At the DFT-PBEsol level, a film, in (10-10) orientation, of Ag3In (~8 Å thick) (remark: doubtful) shows a D(E) averaged from about 0.2 eV below to about 0.2 eV above EF of 0.332 states/eV per atom.